Calculated properties

formula & space group & functional & result \\
\hline
Nb$_{3}$MoSe$_{8}$ & Pm & HSE06 & computed energy band gap 0.38 eV \\
La$_{2}$PdAu$_{4}$Ga$_{3}$ & P-4m2 & r2SCAN & distance between the nearest gold and gallium atoms 2.50 angstrom; distance between the nearest palladium and gold atoms 2.68 angstrom; distance between the nearest lanthanum and gold atoms 3.31 angstrom \\